Simulation summary

| compound | symmetry | system | functional | result |
|---|---|---|---|---|
| KZnP | P6$_{3}$/mmc, #194 | +2% equibiaxial strain in (0001), other strain components zero | revPBE | lowest optical phonon at the zone centre (negative if imaginary) 50.40 cm⁻¹ |
| ZrSnO$_{4}$ | Cmmm, #65 | - | SevenNet-l3i5 (machine-learned potential) | lowest optical phonon at the zone centre (negative if imaginary) 126.6 cm⁻¹ |
| ZrSiC2 | R3m | +4.5% biaxial strain in the (0001) plane | PBE | lowest optical phonon at the zone centre (negative if imaginary) 153.4 cm⁻¹ |
| 2H-WSe2 | P63/mmc | -1.5% biaxial strain in the (0001) plane | GFN1-xTB (tight binding) | lowest optical phonon at the zone centre (negative if imaginary) 24.89 cm⁻¹ |
| ordered InP$_{0.75}$As$_{0.25}$ | Cm, #8 | - | PET-OMat-S (machine-learned potential) | lowest optical phonon at the zone centre (negative if imaginary) 47.76 cm⁻¹ |
| ordered AlP$_{0.5}$As$_{0.5}$ | R$\bar{3}$m, #166 | - | revPBE+D3(BJ) | lowest optical phonon at the zone centre (negative if imaginary) 160.6 cm⁻¹ |
| Ta$_{3}$Ir$_{2}$Co$_{6}$Al | Cm, #8 | - | PET-OMat-S (machine-learned potential) | lowest optical phonon at the zone centre (negative if imaginary) -69.40 cm⁻¹ |
| AlCl3 | - | 2D sheet | LDA | lowest optical phonon at the zone centre (negative if imaginary) 112.7 cm⁻¹ |
| C | - | sheet, +0.8% biaxial strain in its plane | SCAN | lowest optical phonon at the zone centre (negative if imaginary) 856.9 cm⁻¹ |
| SrNi$_{2}$As$_{2}$ | I4/mmm, #139 | ε$_{biax}$ = +1% in the (001) plane | PET-MAD-S 1.6 (machine-learned potential) | lowest optical phonon at the zone centre (negative if imaginary) -43.19 cm⁻¹ |
| ordered Sn$_{0.25}$Si$_{0.25}$Ge$_{0.5}$ | P3m1, #156 | +3% equibiaxial strain in (0001), other strain components zero | PET-OMAD-S (machine-learned potential) | lowest optical phonon at the zone centre (negative if imaginary) 55.88 cm⁻¹ |
| ordered Sc$_{0.25}$In$_{0.5}$Al$_{0.25}$N | P$\bar{4}$2m, #111 | - | r²SCAN | lowest optical phonon at the zone centre (negative if imaginary) 122.2 cm⁻¹; mean electronic relative permittivity 6.051; long-wavelength refractive index (mean over directions) 2.460 |